{"formula": "Hg1 Mg1 S2", "sg": "Pmc2_1", "xc": "DFT (PBEsol)", "remark": "doubtful", "static permittivity": 11.3}